HSE06 on r²SCAN geometries predicts that an In atom (bonded to 5 O; 3.24 Å from the defect) at an O vacancy holding one H (charge +1; as H on metal; the missing O was bonded to 4 In; nearest metals In at 2.2 Å, In at 2.2 Å, In at 2.4 Å, In at 2.6 Å and In at 3.6 Å) in amorphous In2O3 (remark: such values missed their lab check, which had only other elements; a learned potential made the glass; includes a lasting rearrangement of the glass) has a C_Q (e²qQ/h) of ¹¹⁵In of 213 MHz.

RPBE//r²SCAN+rVV10 gives the reaction H* + H* → H2(g) (recombinative desorption) at the two atoms of one dimer (Si-H and Si-H) on hydrogen-passivated silicon (001) 2×1 surface with one buried As atom just under the reaction site (lateral cell area of 2.36 nm²) (remark: not checked against measurements; its electronic state is in doubt) a reaction energy with products at infinite separation of 0.99 eV, a reaction energy to the adsorbed products, before desorption of 1.02 eV and a desorption energy of the volatile product of -0.02 eV.